the interface of In0.375Al0.625As0.5625Sb0.4375 with In0.75Ga0.25As on a (001) InAs0.5625P0.4375 substrate was studied in HSE06 + spin-orbit coupling, where its electron barrier from the first layer into the second equals -0.977 eV, its hole barrier from the first layer into the second equals 0.100 eV, its theoretical first layer's gap equals 1.266 eV and its theoretical second layer's gap equals 0.389 eV.
Within HSE06 + spin-orbit coupling, In0.6875Ga0.3125As0.6875Sb0.3125/CdSe on InAs(110) (remark: this method failed a lab check: barrier for electrons) is found to have an electron barrier from the first layer into the second of 0.110 eV.
Within HSE06 + spin-orbit coupling, In0.3125Al0.6875N/Al0.9375Ga0.0625N on GaN(0001) is found to have an electron barrier from the first layer into the second of 1.495 eV, a theoretical first layer's gap of 2.908 eV and a theoretical second layer's gap of 4.930 eV.
the interface of SrZrO3 with Ca0.5Pb0.5HfO3 on a (001) SrZrO3 substrate was studied in a dielectric-dependent hybrid + spin-orbit coupling (remark: this method failed a lab check: barrier for electrons), where its electron barrier from the first layer into the second equals -0.124 eV.